Calculated properties

bismuth titanate (space group R-3) / DD-RSH-CAM with spin-orbit coupling / calculated E_gap 3.72 eV; vs experimental value: Bi4Ti3O12 (phase not stated): band gap = 3.1 eV
ordered MnGe0.25Si0.75 (space group R3) / r2SCAN meta-GGA / calculated E_gap 0.00 eV